- Cs₂Te₂ (space group No. 55): r²SCAN+rVV10 net spin moment 0.00 μB/atom
- Cs2InSnF6 (space group Fm-3m): DFT-PBEsol compression modulus 51 GPa
- CdSbAs (space group I212121), temperature: 600, bands: hse06, doping: 19: Boltzmann transport with scattering in proportion to the density of states (r²SCAN's bands fitted to HSE06's, with spin-orbit coupling) Seebeck coefficient at 600 K and an electron concentration of 10¹⁹ cm⁻³ (scattering rate proportional to the DOS) -154 uV/K, p-type Seebeck coefficient S (10¹⁹ cm⁻³, 600 K, DOS-proportional scattering) 184 uV/K
- BaZnO2 (space group P3121): DFT-r2SCAN compression modulus 93 GPa